Simulation summary

Compound; Symmetry; Method; Distance to the next valence band [eV]
TmSm2Cs3Se6; C2/m; r²SCAN+rVV10; 0.00
Zn2Rb5FrO5; Cm; r2SCAN; 0.00
LiGeBr3; R3c; r²SCAN+rVV10; 0.66
CaNiF6; R-3; r²SCAN+U; 0.01
ZrAl2Y2Ba5O13; P63/mmc; r2SCAN; 0.00
Be2CsH5; P4132; r2SCAN; 0.02
C6H10N4O; P-1; r²SCAN+rVV10; 0.09
C6H12N4O6; P21/c; r²SCAN+rVV10; 0.00
SnCuLa3Se7; P63; r²SCAN+rVV10; 0.00
NH4CdCl3-type SnRbI3; -; r²SCAN+rVV10; 0.00
ScSr3P3; Pnma; r²SCAN+rVV10; 0.00
MoTmO4Br; P-1; r2SCAN; 0.50